{"formula": "monoclinic ZrO2", "sg": "No. 14", "case": "(V(O) + Nb(Zr)) complex, charge -1, spin 1, on the O site with 4 Zr at a mean 2.21 Å, about C1 symmetry, nucleus: Zr with 7 O at 2.05 to 2.29 Å, 3.43 Å from the atom with the most spin", "xc": "HSE06", "integrated spin magnetization in the atom's Voronoi volume [electrons]": 0.010, "l = 0 projected spin population in the atom's PAW sphere [electrons]": 0.002, "d-orbital spin population in the atom's PAW sphere [electrons]": 0.007}
{"formula": "3C-SiC", "sg": "F-43m", "case": "P on Si's site next to a vacancy of C, 3C polytype, charge +2, spin 1/2, about C3v symmetry, nucleus: Si with 4 C at 1.88 to 1.91 Å, 6.27 Å from the atom with the most spin, mean of 3 alike", "xc": "HSE06", "integrated spin magnetization in the atom's Voronoi volume [electrons]": 0.005, "l = 1 component of the spin population in the atom's PAW sphere [electrons]": 0.002, "d-orbital spin population in the atom's PAW sphere [electrons]": 0.001}
{"formula": "monoclinic HfO2", "sg": "P21/c", "case": "La on Hf's site next to Ta on Hf's site, charge +1, spin 1/2, about C1 symmetry, nucleus: La with 7 O at 2.29 to 2.42 Å, part of the defect, 2.35 Å from the atom with the most spin", "xc": "DD-PBE0 on HSE06 geometries", "integrated spin magnetization in the atom's Voronoi volume [electrons]": 0.024}
{"formula": "diamond cubic Si", "sg": "Fd-3m", "case": "Bi on Si's site next to a vacancy of Si, charge 0, spin 1/2, about Cs symmetry, nucleus: Bi with 3 Si at 2.71 Å, part of the defect, 3.35 Å from the atom with the most spin", "xc": "PBEsol on HSE06 geometries", "remark": "the ground state is unsure; may be spin-contaminated", "integrated spin magnetization in the atom's Voronoi volume [electrons]": 0.015}
{"formula": "diamond-cubic Ge", "sg": "Fd-3m", "case": "Bi on Ge's site next to P on Ge's site, at the measured lattice, charge +1, spin 1/2, about Cs symmetry, nucleus: Ge with 4 Ge at 2.44 to 2.45 Å, 5.95 Å from the atom with the most spin, mean of 2 alike", "xc": "PBEsol on HSE06 geometries", "remark": "this charge is never the stable one", "integrated spin magnetization in the atom's Voronoi volume [electrons]": 0.011}
{"formula": "HfSiO4", "sg": "No. 141", "case": "(Y(Hf) + Al(Si)) complex, charge -1, spin 1/2, about Cs symmetry, nucleus: Hf with 8 O at 2.09 to 2.26 Å, 2.26 Å from the atom with the most spin", "xc": "DD-PBE0 on HSE06 geometries", "integrated spin magnetization in the atom's Voronoi volume [electrons]": -0.011}
{"formula": "ZrSiO4", "sg": "I41/amd", "case": "F on O's site, charge 0, spin 1/2, about Cs symmetry, nucleus: Si with 4 O at 1.63 to 1.64 Å, 3.65 Å from the atom with the most spin", "xc": "DD-PBE0 on HSE06 geometries", "remark": "this charge is never the stable one", "integrated spin magnetization in the atom's Voronoi volume [electrons]": 0.002}
{"formula": "α-Al2O3", "sg": "R-3c", "case": "interstitial Ru, charge 0, spin 1, about S6 symmetry, nucleus: Ru with 2 Al at 2.20 Å and 6 O at 2.22 Å, part of the defect and with the most spin", "xc": "r2SCAN on HSE06 geometries", "remark": "the ground state is unsure", "integrated spin magnetization in the atom's Voronoi volume [electrons]": 1.584}
{"formula": "HfZrO4", "sg": "No. 7", "case": "(W(Hf) + Ga(Hf)) complex, polar orthorhombic phase, Hf and Zr in alternate (001) planes, charge -2, spin 3/2, about C1 symmetry, nucleus: Ga with 6 O at 1.93 to 2.19 Å, part of the defect, 3.52 Å from the atom with the most spin", "xc": "HSE06", "integrated spin magnetization in the atom's Voronoi volume [electrons]": 0.006, "l = 0 projected spin population in the atom's PAW sphere [electrons]": 0.005, "l = 1 component of the spin population in the atom's PAW sphere [electrons]": 0.003, "d-orbital spin population in the atom's PAW sphere [electrons]": 0.001}
{"formula": "beta-Si3N4", "case": "(O(N) + Hf(Si)) complex, charge 0, spin 1/2, on the N site with 3 Si at a mean 1.73 Å, about Cs symmetry, nucleus: Si with 4 N at 1.66 to 1.76 Å, 3.05 Å from the atom with the most spin, mean of 2 alike", "xc": "HSE06", "remark": "this charge is never the stable one", "integrated spin magnetization in the atom's Voronoi volume [electrons]": 0.014, "l = 0 projected spin population in the atom's PAW sphere [electrons]": 0.006, "l = 1 component of the spin population in the atom's PAW sphere [electrons]": 0.008, "d-orbital spin population in the atom's PAW sphere [electrons]": 0.001}
{"formula": "wurtzite AlN", "sg": "P63mc", "case": "Ca on Al's site next to Sc on Al's site, charge 0, spin 1/2, about C1 symmetry, nucleus: Sc with 5 N at 2.01 to 2.88 Å, part of the defect, 4.0 Å from the atom with the most spin", "xc": "DD-PBE0 on HSE06 geometries", "integrated spin magnetization in the atom's Voronoi volume [electrons]": 0.001}